According to r2SCAN, Cu₃K₃P₂ (space group #166) has a G-modulus of 14 GPa and an elastic modulus (E) of 36 GPa.

At the r2SCAN level, Hf₆Ge₁₁(211̄) surface (space group #1) shows a surface energy of 1.37 J m⁻².

According to r2SCAN+rVV10, CaBiSbO6 (space group P312) has a cell volume per atom of 13.9 Å^3/atom.

At the r2SCAN level, ordered Ge₀.₅Si₀.₅SbAs (space group #55) shows a theoretical energy gap of 1.03 eV.

According to r2SCAN+rVV10, tetragonal SiS₂(110) surface has a surface energy of 0.80 J m⁻².

At the HSE06 level, TlO₂H (space group #31) shows a theoretical energy gap of 1.20 eV.

According to the study of doping limits (r2SCAN+rVV10, against HSE06's band edges), ordered ZnGe₀.₅Si₀.₅As₂ (space group #121) has an E_F − E_V at the p-type doping limit of -0.41 eV and an E_CBM − E_pin for n-type doping of -0.30 eV.

According to r2SCAN+rVV10, In₂BaTe₄ (space group #66) has a formation energy from the elements of -0.94 eV atom⁻¹.